Computed values

[RPBE] ordered Hf0.5Zr0.5N (R-3m), compare: structure: E_g (RPBE) = 0.00 eV